| Compound | Symmetry | Method | Result |
|---|---|---|---|
| C12H30N2O14 | P-1 | r²SCAN+rVV10 | elastic stiffness constant C44 5.2 GPa; elastic stiffness constant C55 5.2 GPa; elastic stiffness constant C66 6.8 GPa; elastic stiffness constant C14 -1.7 GPa; elastic stiffness constant C15 -0.9 GPa; elastic stiffness constant C16 0.6 GPa |
| TlAgSeO4 | I-4 | DFT-r2SCAN | average volume per atom 18.7 Å³ per atom |